formula; space group; method; average volume per atom [Å3/atom]
magnesium cyanamide (MgCN₂); I-42d; DFT-PBEsol; 13.8
TaRb₂Br₂I₄; I4/mmm; DFT-PBEsol; 37.1